Compound & Symmetry & System & Functional & Remark & Substitution energy E$_{sub}$ [eV] \\
\hline
NiRh$_{3}$Zn$_{4}$ & P4/mmm & Ir atom occupying a Rh lattice site (8-fold site), 1 of 12 replaced & BLYP & doubtful: it includes the strain energy of another functional's geometry & 0.4 \\
As$_{3}$NbP$_{3}$Ta$_{5}$ & P3m1 & S atom occupying a P lattice site (site 1 of 3), 1 of 9 replaced & TM & doubtful: it includes the strain energy of another functional's geometry & -0.1 \\
PdSrTe$_{3}$Zr & P2$_{1}$/m & Sn atom occupying a Pd lattice site, 1 of 4 replaced & GAM & doubtful: this method may have relaxed the cell to another structure than the given one & 1.3 \\
BBr$_{2}$KO$_{3}$Zn$_{2}$ & R32 & Sb atom occupying a Zn lattice site, 1 of 14 replaced & r2SCAN+D3(BJ)-ATM & - & 3.9 \\
Pb2Sn2HgS5 & Cm & Br substituting for S (site 5 of 5), 1 in 15 & DFT-r2SCAN & doubtful & 0.1 \\
Ti2TaSi6 & C222 & Nb substituting for Ta, 1 in 4 & DFT-HSE06 & - & -0.2 \\
ScBiRu2O6 & R3 & Mg substituting for Sc, 1 in 4 & DFT-HSE06 & doubtful: it includes the strain energy of another functional's geometry & 3.1 \\
monoclinic NiO$_{4}$W & - & Na atom occupying a W lattice site, 1 of 4 replaced & DFT-PBEsol & not the ground state & 6.4 \\
Ti3InN & R-3m & Bi substituting for Ti, 1 in 21 & DFT-PBEsol & - & 4.0 \\
Ge$_{3}$Ni$_{2}$Zr$_{2}$ & P2$_{1}$/m & Mn atom occupying a Ni lattice site, 1 of 8 replaced & DFT-PBEsol & - & 0.7 \\
wurtzite BiIn & - & Sn atom occupying a Bi lattice site, 1 of 18 replaced & PET-OMAD-S (machine-learned potential) & - & 0.3 \\
Co$_{2}$Ge$_{2}$ScZn & P$\bar{3}$m1 & Mg atom occupying a Zn lattice site, 1 of 6 replaced & DFT-PBEsol & - & 0.0 \\
Al$_{4}$CuPd$_{2}$ & P4/mmm & Cd atom occupying an Al lattice site, 1 of 16 replaced & DFT-r2SCAN & - & 0.9 \\
NbSi$_{8}$Ta$_{2}$W & P2/m & vanadium atom occupying a Ta lattice site (site 2 of 2), 1 of 8 replaced & DFT-PBEsol & - & 0.2 \\
Cu$_{2}$Pd$_{2}$Sn & C2/m & Zn atom occupying a Pd lattice site, 1 of 12 replaced & DFT-HSE06 & - & 0.6 \\
zinc-blende AlAs & F$\bar{4}$3m & Pb atom occupying an Al lattice site, 1 of 27 replaced & DFT-r2SCAN & doubtful & 2.3 \\
Bi$_{4}$MgRh$_{2}$ & R$\bar{3}$m & Pb atom occupying a Mg lattice site, 1 of 4 replaced & DFT-HSE06 & - & 0.9 \\
CuSc$_{2}$Se & P2$_{1}$/m & N atom occupying a Se lattice site, 1 of 8 replaced & DFT-PBEsol & doubtful: it relaxed to a cell whose proportions differ from the given one's by over 8% & 0.1 \\
Ge$_{3}$Si$_{10}$Sn & R3m & In atom occupying a Si lattice site (site 7 of 10), 1 of 30 replaced & DFT-PBEsol & - & 0.9 \\
rhombohedral LaGaO3 & R-3c & Te substituting for Ga, 1 in 6 & DFT-HSE06 & doubtful: two programs disagree under PBEsol & 5.9 \\
Nb$_{3}$Rh & Pm$\bar{3}$n & Co atom occupying a Nb lattice site, 1 of 24 replaced & PET-OMat-S (machine-learned potential) & - & 0.9 \\
D022 TiAl3 & I4/mmm & Pb substituting for Al (site 1 of 2), 1 in 27 & DFT-r2SCAN & - & 1.6 \\
Ge$_{2}$O$_{8}$TiZr & P2 & Al atom occupying a Ge lattice site (site 1 of 2), 1 of 4 replaced & DFT-PBEsol & - & -1.5 \\
Ga$_{2}$PdRhSc$_{4}$ & R$\bar{3}$m & Y atom occupying a Sc lattice site (next to 4 Ga, 3 Pd and 1 Rh), 1 of 16 replaced & DFT-r2SCAN & - & 0.2 \\
wolframite-type NbO$_{4}$Sc & - & S atom occupying an O lattice site (next to 1 Nb and 2 Sc), 1 of 16 replaced & DFT-HSE06 & - & 4.4 \\
Ge$_{2}$PS$_{3}$Sc$_{6}$ & P$\bar{1}$ & Se atom occupying a S lattice site (site 1 of 2), 1 of 9 replaced & DFT (LDA) & doubtful: it includes the strain energy of another functional's geometry & 0.8 \\
orthorhombic O$_{3}$PbZr & - & Hf atom occupying a Zr lattice site, 1 of 8 replaced & DFT-HSE06 & doubtful: two programs disagree under PBEsol & -0.2 \\
Ti2NAs & P63/mmc & Pb substituting for Ti, 1 in 16 & DFT-r2SCAN & - & 7.0 \\
CaCuO$_{2}$ & P4/mmm & In atom occupying a Ca lattice site, 1 of 8 replaced & PET-OMAD-S (machine-learned potential) & - & 3.5 \\
AuCa$_{3}$Pd$_{8}$ & R3m & Cu atom occupying an Au lattice site, 1 of 4 replaced & DFT-PBEsol & - & 0.8 \\
tiemannite (HgSe) & - & Tl atom occupying a Hg lattice site, 1 of 16 replaced & PET-OMat-S (machine-learned potential) & - & -0.1 \\
CuAlSTe & I212121 & Co substituting for Al, 1 in 8 & DFT-PBEsol & - & 1.8 \\